Calculated properties

F-43m GaSb(110) on C2/c SrSiO3(100) / r2SCAN+rVV10 / work per unit area to separate the interface into two free surfaces 0.70 J/m2 / shortest distance across the interface 1.94 angstrom / interface dipole barrier 2.06 eV